formula & symmetry & system & functional & remark & result & measured \\
\hline
rhombohedral MgPb$_3$Se$_2$Te$_2$ & R3m & - & GFN1-xTB (tight binding) & - & lowest zone-center optical phonon frequency (negative if imaginary) 48.07 cm⁻¹ & - \\
orthorhombic NbTaLi$_2$O$_6$ & Imm2 & - & r2SCAN & - & ΔH$_f$ -2.8 eV atom⁻¹ & - \\
monoclinic Pt$_3$AlLa$_4$Ge$_4$ & C2 & - & r2SCAN & - & mean atomic volume 23 Å3/atom & - \\
triclinic Au$_4$Mg$_2$SeS$_7$ & P1 & - & HSE06 & - & highest zone-center phonon frequency of the computed cell 381.5 cm⁻¹; formation energy referenced to the I41/a phases of MgAu$_2$Se$_4$ and MgAu$_2$S$_4$ 1.950 meV per atom & - \\
tetragonal In$_3$CuLu & I4mm & - & HSE06 & - & calculated energy band gap 0.0 eV & - \\
TaTi3CN3 & P4mm & - & PET-OMat-S (machine-learned potential) & - & ΔH$_f$ -1.4 eV atom⁻¹ & - \\
monoclinic Ru$_2$BaS$_4$O$_2$ & C2 & in the CaRu$_2$S$_4$O$_2$ lattice & PBEsol & without LO-TO splitting & highest Γ-point phonon frequency 601 cm⁻¹ & - \\
tetragonal PdRuSc$_2$ & P4/mmm & in the Sc$_2$RuNi lattice & PET-OMat-S (machine-learned potential) & without LO-TO splitting & highest Γ-point phonon frequency 345 cm⁻¹ & - \\
Mg4ZnSe5 & R3m & - & r2SCAN & - & mean atomic volume 26 Å3/atom & - \\
cubic NbCuF$_6$ & Fm$\bar{3}$m & - & HSE06 & - & ΔH$_f$ -2.8 eV atom⁻¹ & - \\
orthorhombic AlCsSeS & Ama2 & uniaxial strain ε = -0.5% along [001] & r2SCAN50 & - & calculated energy band gap 6.4 eV & - \\
MoVAl6 & P4/mmm & - & PET-MAD-S 1.6 (machine-learned potential) & without LO-TO splitting & highest Γ-point phonon frequency 411 cm⁻¹ & - \\
tetragonal GaAgBe$_2$Se$_4$ & I$\bar{4}$2m & - & PBEsol & without LO-TO splitting & highest Γ-point phonon frequency 485 cm⁻¹ & - \\
trigonal Zn$_3$CdS$_2$Se$_2$ & P3m1 & - & PBEsol & doubtful & static dielectric constant κ 10 & - \\
orthorhombic tin monoxide & Pmn2$_1$ & - & r2SCAN+rVV10 & - & a-axis lattice constant 3.303 angstrom; b-axis lattice constant 5.763 angstrom; crystallographic density D$_x$ 5.880 g/cm3; average nearest-neighbor distance ⟨d$_{NN}$⟩ 2.117 angstrom; shortest O nearest-neighbour distance 2.117 angstrom; longest O–neighbour distance in the first coordination sphere 2.127 angstrom & SnO (tetragonal, P4/nmm): density 6.446 g/cm³ \\
trigonal PtSnTiS$_6$ & P3m1 & - & optB88-vdW & doubtful: the gap is so narrow that the bands may be inverted & orientationally averaged effective hole mass (harmonic average) 1.731 m_e & - \\
trigonal Al$_3$InB$_2$P$_6$ & P3m1 & - & r2SCAN & - & lowest zone-center optical phonon frequency (negative if imaginary) 52.00 cm⁻¹ & - \\
orthorhombic CrVB$_2$ & Amm2 & under an applied pressure of 10 GPa & PBEsol & - & mean atomic volume 8 Å3/atom & - \\
orthorhombic MgB$_2$C$_2$ & Pnnm & under an applied pressure of 15 GPa & PET-MAD-S 1.6 (machine-learned potential) & - & direction-averaged lattice contribution to the thermal conductivity at 300 K 64.30 W/mK; isotopically pure lattice thermal conductivity κ$_{pure}$ at 300 K, averaged over x, y and z 73.47 W/mK & - \\
TaNbMo4 & P-3m1 & - & optB88-vdW & - & mean atomic volume 16 Å3/atom & - \\
GaB2P2Sb & P3m1 & - & RPA@r2SCAN & - & ΔH$_f$ -0.1 eV atom⁻¹ & - \\
Nb5Ga & P2/m & +1.5% uniaxial strain along [100], other dimensions held & r2SCAN & - & electronic density of states near the Fermi level (within about 0.2 eV) 0.843 states/eV per atom & - \\
rhombohedral nickel stannate & R$\bar{3}$ & uniaxial strain ε = -2.25% along [11$\bar{2}$0] & B3LYP & - & largest single-site spin moment (m$_{max}$) 1.725 Bohr magnetons; E$_{strain}$ 4.022 meV per atom; axial stress under uniaxial loading (tensile positive) -4.964 GPa & - \\
tetragonal Al$_2$AuTi & P4/mmm & - & MS-PBEl & - & mean atomic volume 16 Å3/atom & - \\